Calculations on Ru₂SeS₃ (001) in P2₁ (top layer SeS, then 2 Ru) with r²SCAN yield a vertical relaxation of surface sulfur (negative towards the centre of the slab) of -0.09 Å and a vertical relaxation of surface selenium (negative towards the centre of the slab) of 0.07 Å.